Calculated properties

rock salt calcium sulfide, +1.5% biaxial strain in the (001) plane / GLLB-SC (remark: doubtful) / conduction-band effective mass 0.45 m0
Al2LaCu3O6 in C2/m, #12 / revPBE / conduction-band effective mass 0.64 m0
Ga2ScYN4 in P4mm, #99 / DFT-PBEsol (remark: doubtful) / conduction-band effective mass 0.26 m0
rock-salt BaTe in Fm-3m / WC / conduction-band effective mass 0.36 m0
matlockite-type SrFCl in P4/nmm / GLLB-SC / conduction-band effective mass 0.57 m0
wurtzite boron phosphide in P6_3mc, #186, at 8 GPa / GFN1-xTB (tight binding) (remark: doubtful) / conduction-band effective mass 0.54 m0 [experiment: BP (zincblende, F-43m) at ambient pressure: electron mass 0.67 m_e (300 K)]
rutile SnO2 in P42/mnm / DFT-PBEsol / conduction-band effective mass 0.18 m0 [experiment: electron mass 0.3 m_e (density-of-states)]
ordered Sc0.5Al0.5N in P-4m2, #115, +1.5% biaxial strain in the (100) plane, other dimensions held / DFT (LDA) / conduction-band effective mass 0.64 m0